Computed values

zircon-type ScVO4 (I41/amd), Se substituting for O, 1 in 24 by OFR2 (remark: doubtful: it includes the strain energy of another functional's geometry) → ΔE_sub 4.74 eV
K4GaBr5 (No. 79), neutral Br monovacancy (6-fold site), 30-atom cell, from the pure elements by SCAN+rVV10 (remark: doubtful: it includes the strain energy of another functional's geometry) → defect formation energy 4.16 eV
IrCu3Al6 (P3m1) by DFT (LDA) → electronic density of states near the Fermi level (within about 0.2 eV) 0.184 states/eV per atom
ScZrSi (No. 129), (1 0 0) facet, 8.0 Å film by hybrid DFT (HSE06) → vacuum work function 3.36 eV
BeCdSn2As4 (No. 121) by MACE-MPA-0 (machine-learned potential) → ΔEf -0.14 eV per atom
Y5N (No. 166), P on the N site, 1 in 4 by DFT (r2SCAN) → electronic density of states near the Fermi level (within about 0.4 eV) 1.135 states/eV per atom
LaAg2Zn2, (100) film, about 8 Å thick (on the ordered crystal's own axes), with Au for the outermost Ag by DFT (PBEsol) → vacuum work function 3.70 eV
La3ZnIn2 (P-3m1), (11-20) surface, 8.1 Å film by hybrid DFT (HSE06) → vacuum work function 3.36 eV